Calculated properties

non-crystalline InGaZnO4 formed by cooling at 270 kelvin per picosecond, O atom (bonded to 1 In, 1 Ga and 1 Zn; 3.59 Å from the defect) at interstitial H (charge +1; as a hydroxyl; nearest metals Ga at 2.3 Å, Zn at 2.5 Å, Zn at 2.7 Å, In at 2.8 Å and In at 3.5 Å); r2SCAN meta-GGA (remark: such values missed their lab check; a learned potential made the glass; includes a lasting rearrangement of the glass); oxygen-17 quadrupolar coupling C_Q: 4.12 MHz; EFG tensor asymmetry: 0.66